crystal  symmetry  method  remark  static k value
GaAlB₂P₄  No. 38  DFT (PBEsol)  doubtful  12